1. rutile TiO2 [P42/mnm], Al on Ti's site next to Ga on Ti's site, charge -2, atom: O with 1 Ti at 1.85 Å, 1 Al at 1.89 Å and 1 Ga at 1.97 Å, 1.9 Å from the defect: r²SCAN ΔSCF (remark: such values missed their lab check) binding-energy shift of the O 1s photoemission peak from its position in the defect-free material 0.01 eV, O 1s initial-state CLS vs. defect-free bulk -0.35 eV, ΔEB(O 1s) due to final-state effects (vs. the pristine host) 0.36 eV
2. amorphous In-Ga-Zn oxide (In:Ga:Zn = 1:3:2), O atom (neighbours Ga at 1.88 Å (which has 4 O), Zn at 1.97 Å (4 O), In at 2.22 Å (6 O), Ga at 2.26 Å (5 O); 3.1 Å from the defect) at an O vacancy holding two H (charge 0; as two H on metals; the missing O was bonded to 2 Ga and 2 Zn; nearest metals Zn at 1.9 Å, Ga at 2.0 Å, Ga at 2.1 Å, Zn at 2.4 Å and Zn at 3.4 Å): LAK ΔSCF on r²SCAN geometries (remark: not checked against measurements; a learned potential made the glass) O 1s binding energy relative to the average for oxygen in the defect-free film -0.02 eV
3. SiO2 film on (1-100)-oriented 4H-SiC, O atom (bonded to 2 Si at 1.63 to 1.65 Å with an angle of 123°; 3.4 Å from the defect's centre; 0.3 Å into the amorphous SiO2 from the interface) at interstitial H (charge 0; spin moment 1 μB; 0.1 Å into the 4H-SiC from the interface) in a stack: r²SCAN ΔSCF on HSE06 geometries (remark: atoms' shifts narrowly missed their lab check; one small model of the interface; the mean of any spin-split line) ΔEB(O 1s) referenced to the average line position inside the a-SiO2 layer without the defect -0.65 eV
4. film of SiO2 on (001) Si0.5Ge0.5 fully strained to Si, O atom (bonded to 2 Si at 1.62 to 1.64 Å with an angle of 132°; 3.1 Å from the defect's centre; 2.9 Å into the amorphous SiO2 from the interface) at an O vacancy (charge 0; 0.2 Å into the Si0.5Ge0.5 from the interface) in a stack: PBEsol ΔSCF on HSE06 geometries (remark: atoms' shifts narrowly missed their lab check; one small model of the interface; the alloy is an ordered stand-in) ΔEB(O 1s) referenced to the average line position inside the a-SiO2 layer without the defect -0.16 eV, O 1s initial-state shift with respect to the average binding energy in the interior of the amorphous SiO2 without the defect 0.08 eV, O 1s binding energy shift arising from final-state effects, relative to the average line inside the amorphous SiO2 in the absence of the defect -0.24 eV
5. MgO [Fm-3m], Al on Mg's site next to B on Mg's site, charge +2, atom: O with 1 B at 1.41 Å and 4 Mg at 2.17 to 2.25 Å, 1.4 Å from the defect: PBEsol ΔSCF on r²SCAN geometries (remark: such values missed their lab check) binding-energy shift of the O 1s photoemission peak from its position in the defect-free material 2.52 eV
6. amorphous In-Ga-Zn oxide (In:Ga:Zn = 3:2:1), O atom (neighbours Ga at 1.84 Å (which has 4 O), Ga at 1.88 Å (4 O), Zn at 2.00 Å (5 O)), defect-free, quenched sample 8: LAK ΔSCF on r²SCAN geometries (remark: not checked against measurements; a learned potential made the glass) O 1s binding energy relative to the average for oxygen in the defect-free film 0.28 eV
7. amorphous Si3N4 with areal densities of 4.3 × 10¹⁴ NH2/cm² and 4.3 × 10¹⁴ NH/cm², O atom (in a molecule with no bond to the surface; bonded to C; accepting an H bond from N) of intact adsorbed acetic acid, adsorbed at an areal density of 0.86/nm²: PBEsol ΔSCF on r²SCAN+rVV10 geometries (remark: not checked against measurements; one small patch, and a learned potential made the glass; the surface is metastable, as it has a lower form) ΔBE(O 1s) vs. O bonded to C in AcOH(g) -2.29 eV
8. Si(100)-(2×1) with every dimer capped by one OH and one H, the OH groups aligned on one side of the row, O atom (bonded to 2 Si of the surface) of reacted SOCl2 (split into Cl2S (with no bond to the surface) and O (on Si)), adsorbed at an areal density of 0.85/nm²: PBEsol ΔSCF on r²SCAN+rVV10 geometries (remark: not checked against measurements; the surface is metastable, as it has a lower form; other products may be lower) ΔBE(O 1s) vs. O bonded to S in SOCl2(g) -3.49 eV
9. non-crystalline HfO2 on top of a single WSe2 monolayer, O atom (bonded to 3 Hf at 2.08 to 2.21 Å; 3.9 Å from the defect's centre; 2.8 Å into the amorphous HfO2 from the interface) at an O vacancy (charge 0; 1.5 Å into the amorphous HfO2 from the interface) in a stack: HSE06 ΔSCF on HSE06+D3(BJ) geometries (remark: atoms' shifts narrowly missed their lab check; one small model of the interface) XPS binding-energy shift of O 1s from the same atom's defect-free value -0.11 eV
10. amorphous InGaZnO_x (In/Ga/Zn molar ratio 1/3/6), O atom (of those within 4 Å) whose 1s level changes most at an O vacancy (charge 0): LAK ΔSCF on r²SCAN geometries (remark: not checked against measurements; a learned potential made the glass; some sites may ionize in a larger cell; some sites include a lasting rearrangement of the glass) O 1s BE shift vs. the defect-free film's O mean (average of 33 sites) -0.04 eV, O 1s core-level shift (CLS) from the mean O 1s BE of the defect-free film, minimum across 33 sites -0.74 eV, O 1s binding energy minus its mean over O atoms in the defect-free film, highest of 33 sites 1.29 eV, O 1s XPS BE shift variability between sites (1 SD, n = 33) 0.41 eV, O 1s core-level shift (CLS) from the mean O 1s binding energy of the defect-free film, averaged over the 3 sites with 1 Ga and 2 Zn nearest neighbours -0.01 eV
11. a-In-Zn-O (cation ratio In:Zn = 2:1), O atom (of those within 4 Å) whose 1s level changes most at an O vacancy (charge 0): HSE06 ΔSCF on r²SCAN geometries (remark: not checked against measurements; a learned potential made the glass; some sites may ionize in a larger cell; some sites aren't minima in HSE06; some sites include a lasting rearrangement of the glass) O 1s BE shift vs. the defect-free film's O mean (average of 23 sites) -0.12 eV, O 1s core-level shift (CLS) from the mean O 1s BE of the defect-free film, minimum across 23 sites -1.03 eV, O 1s binding energy minus its mean over O atoms in the defect-free film, highest of 23 sites 0.41 eV, O 1s XPS BE shift variability between sites (1 SD, n = 23) 0.32 eV, O 1s BE shift vs. the defect-free film's O mean (average of the 7 sites with 3 In as bonded neighbors) -0.27 eV, O 1s core-level shift (CLS) from the mean O 1s binding energy of the defect-free film, averaged over the 6 sites with 3 In and 1 Zn nearest neighbours 0.12 eV
12. a-HfO2 on a-InGaZnO4, O atom (bonded to 1 Ga at 1.79 Å, 1 Zn at 1.95 Å and 1 In at 2.23 Å; 2.7 Å from the defect's centre; 5.0 Å into the amorphous InGaZnO4 from the interface) at an O vacancy (charge +2; 6.3 Å into the amorphous InGaZnO4 from the interface) in a stack: HSE06 ΔSCF (remark: atoms' shifts narrowly missed their lab check; one small model of the interface; includes a wider rearrangement of the stack; atoms move off their sites) XPS binding-energy shift of O 1s from the same atom's defect-free value 0.21 eV
13. hydroxylated hexagonal La2O3(0001), with 10.0 OH per nm², surface O atom (bonded to 2 La, and to Zr of the adsorbate; 0.2 Å below the adsorbate-free surface's top heavy atom) beside the adsorbed product of the step O-H* + Zr(NEtMe)4 → O-Zr(NEtMe)3* + HNEtMe, coverage 0.83 per nm²: r²SCAN ΔSCF on r²SCAN+rVV10 geometries (remark: its lab check passed, but had no case like this; one of several forms of this termination; the surface is metastable, as it has a lower form; the substrate's O line converged slowly; the product may have lower forms; a little less sure, as it converged slowly) O 1s core-level shift with respect to the substrate line 0.63 eV, O 1s core-level shift from the substrate line (final-state part only) 0.18 eV
14. amorphous InGaZnO_x (In/Ga/Zn molar ratio 3/1/1), O atom (of a hydroxyl; neighbours Zn at 2.09 Å (which has 4 O), In at 2.19 Å (6 O), In at 2.36 Å (6 O); H at 0.987 Å; 0.99 Å from the defect) at interstitial H (charge -1; as a hydroxyl; nearest metals Zn at 2.5 Å, Ga at 2.7 Å, In at 2.7 Å, Zn at 2.7 Å and In at 2.9 Å): r²SCAN ΔSCF (remark: a learned potential made the glass; it may ionize in a larger cell; metals trap two of the electrons, and in HSE06 such forms are almost never as stable as charge +1; without the cell's charged background, about 0.2 eV higher per unit of positive charge) O 1s binding energy relative to the average for oxygen in the defect-free film 0.40 eV
15. amorphous Ga-Zn oxide (Ga:Zn = 2:1), O atom (neighbours Ga at 1.91 Å (which has 3 O), Zn at 1.94 Å (4 O), Zn at 2.11 Å (4 O), Zn at 2.13 Å (4 O); 2.37 Å from the defect) at an O vacancy (charge 0; the missing O was bonded to 2 Ga and 1 Zn; nearest metals Ga at 1.4 Å, Ga at 1.5 Å, Zn at 2.1 Å, Zn at 3.1 Å and Ga at 3.1 Å): HSE06 ΔSCF on r²SCAN geometries (remark: not checked against measurements; a learned potential made the glass) O 1s binding energy relative to the average for oxygen in the defect-free film -0.11 eV
16. SiO2 on Si(110), O atom (bonded to 1 Si at 1.61 Å and 1 As at 1.77 Å with an angle of 150°; bonded to the added As; 1.9 Å into the amorphous SiO2 from the interface) at a Si dangling bond (backed by two O and one Si) with As in place of the Si (charge 0; 1.5 Å into the amorphous SiO2 from the interface) in a stack: HSE06 ΔSCF (remark: atoms' shifts narrowly missed their lab check; one small model of the interface) ΔEB(O 1s) referenced to the average line position inside the a-SiO2 layer without the defect -1.28 eV